DFT results

[DFT (LDA)] WSb2S(0 1 0) slab (C2/m, No. 12), 6.4 Å film: density of states within about 0.2 eV of the Fermi level = 0.408 states/eV per atom